First-principles data

## GdPd₂In (space group Immm, No. 71)
PBEsol results
lattice constant a: 4.751 Å
lattice constant b: 4.752 Å
lattice constant c: 6.751 Å
density: 10.57 g/cm³
mean distance to the nearest neighbour: 2.913 Å
mean distance from Pd to its 8 nearest neighbours: 2.914 Å